PbSnS<sub>2</sub> (space group P2<sub>1</sub>/m), temperature: 600, bands: hse06, carriers: electrons, doping: 19 by AMSET without the carriers' screening of phonons (r2SCAN's bands fitted to HSE06's, with spin-orbit coupling) => Seebeck coefficient calculated with AMSET at 600 K and an electron concentration of 10¹⁹ cm⁻³ -346 μV K⁻¹, (S²σ)_max (n-type, T = 600 K, AMSET) 25.2 μW/(cm K²), n-type PF_max at 600 K (AMSET, best axis) 45.8 μW/(cm K²), n-type power factor anisotropy at 600 K (AMSET, best-axis peak over worst-axis value at the same doping) 3.5, peak dimensionless figure of merit for electron carriers at 600 K with an assumed phonon thermal conductivity κ<sub>ph</sub> 0.60
Li<sub>2</sub>HgGeTe<sub>4</sub> (space group I-42m), temperature: 600, bands: hse06, carriers: electrons, doping: 19 by AMSET without the carriers' screening of phonons (r2SCAN's bands fitted to HSE06's, with spin-orbit coupling) => Seebeck coefficient calculated with AMSET at 600 K and an electron concentration of 10¹⁹ cm⁻³ -274 μV K⁻¹, (S²σ)_max (n-type, T = 600 K, AMSET) 11.4 μW/(cm K²), n-type PF_max at 600 K (AMSET, best axis) 12.6 μW/(cm K²), n-type power factor anisotropy at 600 K (AMSET, best-axis peak over worst-axis value at the same doping) 1.4, peak dimensionless figure of merit for electron carriers at 600 K with an assumed phonon thermal conductivity κ<sub>ph</sub> 0.49
Sr<sub>4</sub>Bi<sub>2</sub>Te (space group I-42d), temperature: 600, bands: hse06, carriers: electrons, doping: 19 by AMSET without the carriers' screening of phonons (r2SCAN's bands fitted to HSE06's, with spin-orbit coupling) => Seebeck coefficient calculated with AMSET at 600 K and an electron concentration of 10¹⁹ cm⁻³ -167 μV K⁻¹, (S²σ)_max (n-type, T = 600 K, AMSET) 3.0 μW/(cm K²), n-type PF_max at 600 K (AMSET, best axis) 5.7 μW/(cm K²), n-type power factor anisotropy at 600 K (AMSET, best-axis peak over worst-axis value at the same doping) 3.4, peak dimensionless figure of merit for electron carriers at 600 K with an assumed phonon thermal conductivity κ<sub>ph</sub> 0.16
SnGeS<sub>2</sub> (space group P2<sub>1</sub>/c), temperature: 600, bands: hse06, carriers: electrons, doping: 19 by AMSET without the carriers' screening of phonons (r2SCAN's bands fitted to HSE06's, with spin-orbit coupling) => Seebeck coefficient calculated with AMSET at 600 K and an electron concentration of 10¹⁹ cm⁻³ -365 μV K⁻¹, (S²σ)_max (n-type, T = 600 K, AMSET) 27.1 μW/(cm K²), n-type PF_max at 600 K (AMSET, best axis) 55.3 μW/(cm K²), n-type power factor anisotropy at 600 K (AMSET, best-axis peak over worst-axis value at the same doping) 4.4, peak dimensionless figure of merit for electron carriers at 600 K with an assumed phonon thermal conductivity κ<sub>ph</sub> 0.79
MgZn<sub>2</sub>P<sub>2</sub> (space group P-3m1), temperature: 600, bands: hse06, carriers: electrons, doping: 19 by AMSET without the carriers' screening of phonons (r2SCAN's bands fitted to HSE06's, with spin-orbit coupling) => Seebeck coefficient calculated with AMSET at 600 K and an electron concentration of 10¹⁹ cm⁻³ -344 μV K⁻¹, (S²σ)_max (n-type, T = 600 K, AMSET) 27.7 μW/(cm K²), n-type PF_max at 600 K (AMSET, best axis) 35.1 μW/(cm K²), n-type power factor anisotropy at 600 K (AMSET, best-axis peak over worst-axis value at the same doping) 2.6, peak dimensionless figure of merit for electron carriers at 600 K with an assumed phonon thermal conductivity κ<sub>ph</sub> 0.90
NaAlBiSb<sub>3</sub> (space group Pnma), temperature: 600, bands: hse06, carriers: electrons, doping: 19 by AMSET without the carriers' screening of phonons (r2SCAN's bands fitted to HSE06's, with spin-orbit coupling) => Seebeck coefficient calculated with AMSET at 600 K and an electron concentration of 10¹⁹ cm⁻³ -286 μV K⁻¹, (S²σ)_max (n-type, T = 600 K, AMSET) 21.5 μW/(cm K²), n-type PF_max at 600 K (AMSET, best axis) 34.1 μW/(cm K²), n-type power factor anisotropy at 600 K (AMSET, best-axis peak over worst-axis value at the same doping) 49.8, peak dimensionless figure of merit for electron carriers at 600 K with an assumed phonon thermal conductivity κ<sub>ph</sub> 0.79
Pb7Bi4Te11Se2 (space group C2/m) by AMSET without the carriers' screening of phonons (r2SCAN's bands fitted to HSE06's, with spin-orbit coupling) => Seebeck coefficient calculated with AMSET at 600 K and an electron concentration of 10¹⁹ cm⁻³ -188 μV K⁻¹, polar optical phonon scattering rate of electrons in the pure crystal at 600 K 93.5 per ps, fraction of electron scattering due to polar phonons in the pure crystal at 600 K 91 %
Na2AgSb (space group Cmcm), temperature: 600, bands: hse06, carriers: electrons, doping: 19 by AMSET without the carriers' screening of phonons (r2SCAN's bands fitted to HSE06's, with spin-orbit coupling) => Seebeck coefficient calculated with AMSET at 600 K and an electron concentration of 10¹⁹ cm⁻³ -368 μV K⁻¹, (S²σ)_max (n-type, T = 600 K, AMSET) 19.9 μW/(cm K²), n-type PF_max at 600 K (AMSET, best axis) 32.1 μW/(cm K²), n-type power factor anisotropy at 600 K (AMSET, best-axis peak over worst-axis value at the same doping) 2.9, peak dimensionless figure of merit for electron carriers at 600 K with an assumed phonon thermal conductivity κ<sub>ph</sub> 0.68
Ba<sub>2</sub>PtTe (space group Fm-3m), temperature: 600, bands: hse06, carriers: electrons, doping: 19 by AMSET without the carriers' screening of phonons (r2SCAN's bands fitted to HSE06's, with spin-orbit coupling) => Seebeck coefficient calculated with AMSET at 600 K and an electron concentration of 10¹⁹ cm⁻³ -368 μV K⁻¹, (S²σ)_max (n-type, T = 600 K, AMSET) 22.9 μW/(cm K²), n-type PF_max at 600 K (AMSET, best axis) 22.9 μW/(cm K²), n-type power factor anisotropy at 600 K (AMSET, best-axis peak over worst-axis value at the same doping) 1.0, peak dimensionless figure of merit for electron carriers at 600 K with an assumed phonon thermal conductivity κ<sub>ph</sub> 0.82
tetragonal TlInTe2 (space group I4/mcm), temperature: 600, bands: hse06, carriers: electrons, doping: 19 by AMSET without the carriers' screening of phonons (r2SCAN's bands fitted to HSE06's, with spin-orbit coupling) => Seebeck coefficient calculated with AMSET at 600 K and an electron concentration of 10¹⁹ cm⁻³ -389 μV K⁻¹, (S²σ)_max (n-type, T = 600 K, AMSET) 18.1 μW/(cm K²), n-type PF_max at 600 K (AMSET, best axis) 24.3 μW/(cm K²), n-type power factor anisotropy at 600 K (AMSET, best-axis peak over worst-axis value at the same doping) 1.6, peak dimensionless figure of merit for electron carriers at 600 K with an assumed phonon thermal conductivity κ<sub>ph</sub> 0.68
Ba<sub>2</sub>AuP (space group Fm-3m), temperature: 600, bands: hse06, carriers: electrons, doping: 19 by AMSET without the carriers' screening of phonons (r2SCAN's bands fitted to HSE06's, with spin-orbit coupling) => Seebeck coefficient calculated with AMSET at 600 K and an electron concentration of 10¹⁹ cm⁻³ -355 μV K⁻¹, (S²σ)_max (n-type, T = 600 K, AMSET) 46.9 μW/(cm K²), n-type PF_max at 600 K (AMSET, best axis) 46.9 μW/(cm K²), n-type power factor anisotropy at 600 K (AMSET, best-axis peak over worst-axis value at the same doping) 1.0, peak dimensionless figure of merit for electron carriers at 600 K with an assumed phonon thermal conductivity κ<sub>ph</sub> 1.35
Hg<sub>2</sub>W<sub>3</sub>MoSe<sub>6</sub>S<sub>2</sub> (space group R-3m) by AMSET without the carriers' screening of phonons (r2SCAN's bands fitted to HSE06's, with spin-orbit coupling) => Seebeck coefficient calculated with AMSET at 600 K and an electron concentration of 10¹⁹ cm⁻³ -483 μV K⁻¹, polar optical phonon scattering rate of electrons in the pure crystal at 600 K 12.0 per ps
MgGa<sub>2</sub>SnAs<sub>4</sub> (space group I-42m) by AMSET without the carriers' screening of phonons (r2SCAN's bands fitted to HSE06's, with spin-orbit coupling) => Seebeck coefficient calculated with AMSET at 600 K and an electron concentration of 10¹⁹ cm⁻³ -119 μV K⁻¹, polar optical phonon scattering rate of electrons in the pure crystal at 600 K 16.4 per ps, fraction of electron scattering due to polar phonons in the pure crystal at 600 K 93 %, AMSET n-type conductivity at 600 K for n = 10¹⁹ cm⁻³ 772 S/cm
sulvanite-type copper vanadium telluride (space group P-43m), temperature: 600, bands: hse06, carriers: electrons, doping: 19 by AMSET without the carriers' screening of phonons (r2SCAN's bands fitted to HSE06's, with spin-orbit coupling) => Seebeck coefficient calculated with AMSET at 600 K and an electron concentration of 10¹⁹ cm⁻³ -530 μV K⁻¹, (S²σ)_max (n-type, T = 600 K, AMSET) 47.0 μW/(cm K²), n-type PF_max at 600 K (AMSET, best axis) 47.0 μW/(cm K²), n-type power factor anisotropy at 600 K (AMSET, best-axis peak over worst-axis value at the same doping) 1.0, peak dimensionless figure of merit for electron carriers at 600 K with an assumed phonon thermal conductivity κ<sub>ph</sub> 1.44
Ca2Sn (space group Pnma), temperature: 600, bands: hse06, carriers: electrons, doping: 19 by AMSET without the carriers' screening of phonons (r2SCAN's bands fitted to HSE06's, with spin-orbit coupling) => Seebeck coefficient calculated with AMSET at 600 K and an electron concentration of 10¹⁹ cm⁻³ -356 μV K⁻¹
GeAsTe (space group Pnna), temperature: 600, bands: hse06, carriers: electrons, doping: 19 by AMSET without the carriers' screening of phonons (r2SCAN's bands fitted to HSE06's, with spin-orbit coupling) => Seebeck coefficient calculated with AMSET at 600 K and an electron concentration of 10¹⁹ cm⁻³ -286 μV K⁻¹, (S²σ)_max (n-type, T = 600 K, AMSET) 10.0 μW/(cm K²), n-type PF_max at 600 K (AMSET, best axis) 14.8 μW/(cm K²), n-type power factor anisotropy at 600 K (AMSET, best-axis peak over worst-axis value at the same doping) 4.1, peak dimensionless figure of merit for electron carriers at 600 K with an assumed phonon thermal conductivity κ<sub>ph</sub> 0.48